Simulation summary

Hf3ZrC4 in Pm-3m, no. 221; r²SCAN+rVV10 (remark: doubtful: it includes the strain energy of another functional's geometry); mixing energy relative to HfC and ZrC in the Fm-3m structure 4.536 meV per atom